DFT results

| formula | case | method | remark | molybdenum 3d5/2 electron binding energy below the Fermi level after calibration against a single experimental peak [eV] | EB(Mo 3d5/2) − EB(substrate Mo 3d5/2) [eV] | initial-state component of the Mo 3d5/2 binding energy shift with respect to the substrate line [eV] | Mo 3d5/2 final-state shift vs. the substrate line [eV] |
|---|---|---|---|---|---|---|---|
| bare Mo(110) | surface Mo atom (bonded to H and 10 Mo, and to N of the adsorbate; 0.1 Å above the adsorbate-free surface's top heavy atom) beside the adsorbed product of the step N2H4 → NHNH2* + H* (N2H4 dissociates at a bond to H), coverage 0.89 per nm² | r²SCAN ΔSCF on r²SCAN+rVV10 geometries | the product may have lower forms | 227.87 | -0.02 | 0.07 | -0.09 |